Q: What does r2SCAN meta-GGA give for an O atom (bonded to 1 In and 2 Ga; 2.43 Å from the defect) at interstitial H (charge -1; as H on metal; nearest metals Ga at 1.7 Å, In at 1.9 Å, Ga at 2.8 Å, Ga at 3.0 Å and Ga at 3.0 Å) in amorphous indium gallium zinc oxide with an atomic ratio of In:Ga:Zn = 2:3:1 (remark: such values missed their lab check; a learned potential made the glass; usually not the lowest form at this charge)?
A: The quadrupole coupling C_Q of ¹⁷O is 6.48 MHz and the field-gradient asymmetry η is 0.39.